- B3PSb2 in P3m1, Sb-site Te (site 1 of 2), +1% biaxial strain in the (0001) plane (cubic {111}), 1 in 8 substituted: DFT-PBEsol length of lattice vector a 3.580 angstrom, c lattice constant 8.617 angstrom, average nearest-neighbor distance at the 4-coordinate dopant site 2.259 angstrom, volume change per atom -0.420 %
- wurtzite zinc sulfide(10-10) surface, thickness t = 13.1 Å: DFT (LDA) CBM depth below vacuum 3.7 eV [experiment: ZnS (phase not stated): electron affinity = 3.9 eV (300 K)]
- wurtzite gallium arsenide(11-20) surface in P6_3mc, thickness t = 8.1 Å: PBE+D3(BJ) VBM depth below vacuum 5.2 eV [experiment: GaAs (F-43m): ionisation energy = 5.56 eV]
- In4S5Se in C2, neutral Se antisite on the S site (site 1 of 3), relative to the pure elements, supercell of 40 atoms: DFT (LDA) formation energy E_f 0.4 eV
- Re2AlB2(110) surface in Cmmm, thickness t = 8.8 Å: DFT (r2SCAN) workfunction 4.8 eV
- HfZr3CN3 in R3m, neutral N vacancy (site 1 of 3), 32-atom cell, from the pure elements: MACE-MPA-0 (machine-learned potential) formation energy E_f 3.3 eV
- WSTe, 2D slab: DFT-PBE (remark: doubtful) CBM depth below vacuum 4.5 eV
- IrPtNi2Si4 in Pm, neutral Ni self-interstitial, 32-atom host supercell: DFT-PBEsol maximum change in position of a host atom 0.227 angstrom